DFT results

B2Ce3N4 in Immm
functional: r2SCAN meta-GGA
E_form: -1.55 eV per atom

TlC2O2 in C2/m
functional: r2SCAN+rVV10
E_form: -0.65 eV per atom

AcSi2Tc4 in Cmmm
functional: r2SCAN meta-GGA
E_form: -0.48 eV per atom

AsBiTh in P4/nmm
functional: r2SCAN meta-GGA
E_form: -1.02 eV per atom

Al2CaFe2 in I4/mmm
functional: r2SCAN meta-GGA
E_form: 0.08 eV per atom

KH2BrCl2 in Imm2
functional: r2SCAN+rVV10
E_form: -1.08 eV per atom

LuNa3O5Ti in C2
functional: HSE06 hybrid DFT
E_form: -2.61 eV per atom

lutetium oxysulphide (Lu2O2S) in P-3m1
functional: rev-vdW-DF2
E_form: -3.29 eV per atom

Sc2CoIn in P4/mmm
functional: r2SCAN meta-GGA
E_form: -0.47 eV per atom

Sr3SnN in Pm-3m
functional: r2SCAN meta-GGA
E_form: -0.78 eV per atom

Nb4NiSi in P4/mcc
functional: r2SCAN meta-GGA
E_form: -0.40 eV per atom

Co5LaP3 in Cmcm
functional: r2SCAN meta-GGA
E_form: -0.72 eV per atom

BeNiSi3 in R3m
functional: r2SCAN meta-GGA
E_form: -0.04 eV per atom

BrClCs2O4 in I-42m
functional: r2SCAN meta-GGA
E_form: -0.98 eV per atom

MoS4Ta in Cm
functional: r2SCAN meta-GGA
E_form: -1.08 eV per atom

ThCo2Si2 in I4/mmm
functional: r2SCAN+rVV10
E_form: -0.75 eV per atom

C2NbS4Ta3 in P3m1
functional: optB86b-vdW
E_form: -1.01 eV per atom

C3GaN6Sc in P-6c2
functional: r2SCAN meta-GGA
E_form: -0.39 eV per atom

Sr3CaSn16 in Imm2
functional: r2SCAN meta-GGA
E_form: -0.29 eV per atom

Li7SiTi in P3m1
functional: r2SCAN meta-GGA
E_form: -0.04 eV per atom

Pb2GeI2Cl4 in I4/mmm
functional: r2SCAN+rVV10
E_form: -0.98 eV per atom

Li2Mg2PSr in Cmcm
functional: r2SCAN meta-GGA
E_form: -0.52 eV per atom

NaO6TeU in C2/m
functional: r2SCAN meta-GGA
E_form: -2.16 eV per atom

GaPSi2 in Pmn21
functional: r2SCAN meta-GGA
E_form: -0.23 eV per atom

Au2RbSi2 in I4/mmm
functional: DFT (PBEsol)
E_form: -0.07 eV per atom

diniobium pentoxide (Nb2O5) in C2
functional: HSE06 hybrid DFT
E_form: -2.75 eV per atom
observed: Nb2O5 (phase not stated): formation enthalpy -462.96 kcal/mol (298 K)

sodium metathioantimonite (NaSbS2) in R-3m
functional: DFT (PBEsol)
E_form: -0.68 eV per atom

CuGa5Ti2O12 in Pbam
functional: r2SCAN meta-GGA
E_form: -2.31 eV per atom

BaAu5 in P6/mmm
functional: DFT (PBEsol)
E_form: -0.44 eV per atom

MgMnI5 in Cm
functional: r2SCAN+rVV10
E_form: -0.78 eV per atom

BiPPt3 in P4mm
functional: DFT (PBEsol)
E_form: -0.34 eV per atom

LiNbS2 in R3m
functional: r2SCAN+rVV10
E_form: -1.51 eV per atom